Calculated properties

compound & system & theory & remark & oxygen-17 quadrupolar coupling C_Q [MHz] \\
\hline
amorphous InGaZnO4 & O atom (bonded to 2 In and 1 Ga; 2.83 Å from the defect) at an O vacancy holding two H (charge 0; as two H on metals; the missing O was bonded to 1 In, 1 Ga and 1 Zn; nearest metals Ga at 1.8 Å, Zn at 2.2 Å, In at 2.3 Å, Zn at 2.8 Å and Ga at 3.6 Å) & LAK on r2SCAN geometries & such values missed their lab check; a learned potential made the glass; includes a lasting rearrangement of the glass & 4.41 \\